First-principles data

## amorphous In-Ga-O with In:Ga = 1:5, O atom (bonded to 3 Ga; 2.55 Å from the defect) at interstitial H (charge -1; as a hydroxyl; nearest metals Ga at 2.3 Å, Ga at 2.4 Å, In at 2.6 Å, Ga at 2.8 Å and Ga at 3.0 Å)
DFT-r2SCAN results
remark: not checked against measurements; a learned potential made the glass; metals trap two of the electrons, and in HSE06 such forms are almost never as stable as charge +1; without the cell's charged background, about 0.2 eV higher per unit of positive charge; with the core hole its sign may differ
initial-state O 1s binding-energy shift (relative to its element's mean in the defect-free film): -0.77 eV
initial-state O 1s binding-energy shift (relative to the same atom without the defect): -0.07 eV

## NbAl3 (space group #139), hydrogen trapped by the aluminum vacancy, lowest-energy V_Al site, H coordination: 2 Nb + 2 Al, incl. E_f(V_Al), μ_H from H2(g), μ_Al from pure Al
r²SCAN+rVV10 on rescaled r²SCAN geometries results
remark: not checked against measurements
solution energy (without zero-point energy): 2.09 eV

## bare Mo(110), Cl atom (bonded to Al, and to 2 Mo of the surface) of intact adsorbed AlCl3, coverage 0.89 per nm²
PBEsol ΔSCF on r²SCAN+rVV10 geometries results
remark: not checked against measurements; at best metastable, as a reacted form is lower
core-level Cl 2p3/2 binding-energy shift (relative to Cl bonded to Al in gaseous AlCl3, after adding the adsorbate-free surface's work function): -2.35 eV

## amorphous SiO2 surface bearing 4.1 OH groups per nm², reaction [C2H3O2]* + HfCp(NMe2)3 → NMe2* + [C2H3O2]Hf(C5H5)(NMe2)2 (HfCp(NMe2)3 = (cyclopentadienyl)tris(dimethylamido)hafnium) at a full inhibitor layer of acetic acid (bound by AcOH + OH* → C2H3O2* + H2O; 3.4 per nm²), cell footprint 1.45 nm²
HSE06-D3(BJ)//r²SCAN+rVV10 results
remark: not checked against measurements; one patch of a glass that a learned potential made; the slab has a lower form
reaction energy (from the separated reactants to the adsorbed products): -1.30 eV

## amorphous SiBCN with 8% H (modelled as Si28B24N54C8H10), reaction B-N + NH3 → B-NH2 + H-N of one molecule with one B-N bond, at one 1.51 Å bond picked for a low product, with the attacked B bonded to 3 N, and the leaving N to 1 B and 2 Si at angles of 96° and 105° to the bond, in the product
r²SCAN+rVV10 results
remark: the glass is a bond-switching model
Bader charge of the attacked B: 2.26 e
Bader charge of the leaving N: -1.96 e
Bader charge of the molecule's N: -1.61 e
Bader charge of the transferred H: 0.43 e

## gas-phase ion-pair formation e⁻ + PH2(SMe) → PH2⁺ + SMe⁻ + e⁻
CCSD(T)//ωB97X-D3(BJ) results
remark: not checked against measurements
thermochemical threshold energy at 0 K: 10.67 eV

## native oxide of tungsten, modeled as amorphous WO3 with 4.1 OH per nm², reaction Ru(EtCp)2 → C14H17Ru* + H* (by C-H scission; Ru(EtCp)2 = bis(ethylcyclopentadienyl)ruthenium), cell footprint 1.46 nm²
HSE06-D3(BJ)//r²SCAN+rVV10 results
remark: r2SCAN+rVV10 missed its lab check on barriers; a higher saddle may lie on the way; an unconfirmed saddle; one patch of a glass that a learned potential made
activation barrier (from the adsorbed state): 1.76 eV

## the aqueous cleavage of the Si-O bond of Si(NHSiH3)(OSiH3)(OH)-OSiH3 (a cluster model of silicon oxynitride) by OH⁻, 3 further explicit waters, etchant at 1 mol/L, associative path
ωB97M-V/SMD//B3LYP-D4 results
remark: this method missed its lab check
Gibbs energy of the reactant complex relative to the separated reactants (25 °C): -10.0 kJ/mol
Gibbs energy of the first transition state relative to the separated reactants (Si-O forms and H transfer, 25 °C): 35.3 kJ/mol
Gibbs energy of the intermediate relative to the separated reactants (adduct, 25 °C): -2.3 kJ/mol
Gibbs energy of the second transition state relative to the separated reactants (Si-O breaks, 25 °C): 24.3 kJ/mol
Gibbs energy of the product complex relative to the separated reactants (25 °C): -8.3 kJ/mol